DFT results

Within HSE06, Rh2InSn (space group P4/mmm) is found to have a single-crystal elastic constant C33 of 219.3 GPa, a single-crystal elastic constant C44 of 52.99 GPa, a Poisson's ratio (Voigt–Reuss–Hill average) of 0.364, a polycrystalline P-wave velocity of 4.664 km/s, an isotropic aggregate V<sub>S</sub> of 2.158 km/s and a Debye temperature Θ<sub>D</sub> from the average sound velocity of 284.4 K.